First-principles data

Q: What does PET-OMat-S (machine-learned potential) give for NbCrMo4N6 (P3m1, #156)?
A: The V/N is 10 Å³/atom.

Q: What does WC give for AgO (P4_2/mmc, #131)?
A: The near-Fermi-level density of states (DOS, window half-width ≈ 0.2 eV) is 0.448 states/eV per atom and the Fermi-surface average of vF is 3.555 10⁵ m/s.

Q: What does GGA-PBE give for KInSn (F-43m, #216)?
A: The E_f is -0.1 eV/atom.

Task: estimate the GW (G₀W₀@PBE) result for HfZrO4 (Cmmm, #65) (+1.6% strain along [001], no Poisson relaxation).
Answer: calculated band-gap energy 5.2 eV

Task: estimate the GGA-PBE result for NbNi9Al2 (P4/mmm, #123) (remark: doubtful: it includes the strain energy of another functional's geometry).
Answer: E_f -0.4 eV/atom

Task: estimate the r²SCAN+rVV10 result for δ-WN (remark: doubtful: it includes the strain energy of another functional's geometry).
Answer: energy relative to the NiAs-type phase 85.40 meV per atom

Task: estimate the GGA-PBEsol result for AuCdSn2 (P-3m1, #164) ((10-10) plane strained biaxially by +1.5%).
Answer: c-axis length 5.693 Å, crystal density 9.161 g/cm³, mean nearest-neighbor separation 2.833 Å, d_min(Sn–first shell) 2.829 Å, first-shell Sn bond distance (max.) 3.088 Å and lattice strain Δd/d0 of the (10-10) planes -1.741 %

Task: estimate the rSCAN result for CoPdGe2 (Pmn2_1, #31) (+3% strain along [100], no Poisson relaxation).
Answer: near-Fermi-level density of states (DOS, window half-width ≈ 0.2 eV) 0.311 states/eV per atom, strain energy Es 6.545 meV per atom and σ_uniaxial (tensile > 0) 4.995 GPa

Experiment gives La (double hexagonal, P63/mmc) a density of 6.166 g/cm³ (298 K).
Q: What does GGA-PBEsol give for hcp La?
A: The unit cell dimension a is 3.658 Å, the c-axis length is 5.950 Å and the crystal density is 6.691 g/cm³.

Q: What does GGA-PBEsol give for CuO (P63mc)?
A: The near-Fermi-level density of states (DOS, window half-width ≈ 0.2 eV) is 1.107 states/eV per atom and the Fermi-surface average of vF is 2.412 10⁵ m/s.

Task: estimate the GGA-PBE result for CuPt-ordered InGaAs2 (R3m, #160) ((0001) plane strained biaxially by +1%).
Answer: lattice strain Δd/d0 of the (0001) planes -0.486 %

Task: estimate the GGA-PBE result for PbSnSb2 (R3m, #160).
Answer: min. optical phonon freq. at Γ (imag. as negative) 43.61 cm⁻¹